* TiYSi (P4/nmm): MACE-MPA-0 (machine-learned potential) lowest optical phonon at the zone centre (negative if imaginary) 112.7 cm⁻¹
* AlCuCoIr (F-43m): PET-OMat-S (machine-learned potential) lowest optical phonon at the zone centre (negative if imaginary) 153.7 cm⁻¹